* Si0.08B0.3C0.35N0.27 glass (mass density 2.803 g cm⁻³): r2SCAN+rVV10 (remark: a learned potential made the glass) Young's modulus E 354 GPa, average coordination number Z 3.43, average bond length 1.564 Å, formation energy -0.237 eV atom⁻¹, mean normal stress (positive in compression) 5.0 GPa
* S76Se14Si10 glass: r2SCAN+rVV10 (remark: a learned potential made the glass) material density 2.298 g cm⁻³, Young's modulus E 9.98 GPa, average coordination number Z 2.20, average bond length 2.128 Å, formation energy -0.113 eV atom⁻¹
* B0.42Si0.3C0.21H0.07 glass (mass density 2.500 g cm⁻³): r2SCAN+rVV10 (remark: a learned potential made the glass) Young's modulus E 231 GPa, average bond length 1.887 Å, formation energy 0.265 eV atom⁻¹, mean normal stress (positive in compression) -1.6 GPa
* Si0.9Mg0.1OxNy glass (N/(N+O) = 0.15): r2SCAN (remark: a learned potential made the glass) dielectric constant κ (static) 4.85
* Hf0.83Ta0.12La0.05O2.035 glass: r2SCAN+rVV10 (remark: a learned potential made the glass) material density 9.195 g cm⁻³, Young's modulus E 136 GPa, cation coordination number (mean) 6.48, average bond length 2.119 Å, formation energy -3.64 eV atom⁻¹
* SiO2-K2O-MgO glass (17.6 mol% K2O and 10.6 mol% MgO, balance SiO2): r2SCAN with HSE06's shift (remark: a learned potential made the glass) computed optical band gap Eg from the Tauc plot 5.92 eV, refractive index at 633 nm 1.487
* As23S38Se39 glass: r2SCAN with HSE06's shift (remark: a learned potential made the glass) refractive index at 1550 nm 2.506
* Ge16Sb5Se50Te29 glass: r2SCAN+rVV10 (remark: a learned potential made the glass) material density 4.835 g cm⁻³, Young's modulus E 16.7 GPa, average coordination number Z 2.42, average bond length 2.524 Å, formation energy -0.0790 eV atom⁻¹